Compound, Space group, Method, Formation energy per atom [eV atom⁻¹]
monoclinic Sn2CdZnO6, "Cm, #8", SevenNet-l3i5 (machine-learned potential), -1.42